tetragonal CuIn3P2Se2 in P-4m2, No. 115 by r2SCAN+rVV10 → D_calc 5.24 g/cc, E_hull (compound itself excluded from the hull) 9 meV atom⁻¹, cohesive energy per atom 3.51 eV atom⁻¹
tetragonal ScNi2Si2 in I4/mmm, No. 139 by r2SCAN → D_calc 5.29 g/cc, E_hull (compound itself excluded from the hull) -36 meV atom⁻¹, cohesive energy per atom 5.34 eV atom⁻¹, electronic density of states at the Fermi level N(EF) 0.68 per eV per atom
monoclinic Ho3Sc2S7 in Cm, No. 8 by r2SCAN → D_calc 5.34 g/cc, E_hull (compound itself excluded from the hull) 4 meV atom⁻¹, electronic density of states at the Fermi level N(EF) 0.12 per eV per atom
monoclinic BaN in C2/m, No. 12 by rev-vdW-DF2 → D_calc 4.26 g/cc, E_hull (compound itself excluded from the hull) 53 meV atom⁻¹, electronic density of states at the Fermi level N(EF) 0.83 per eV per atom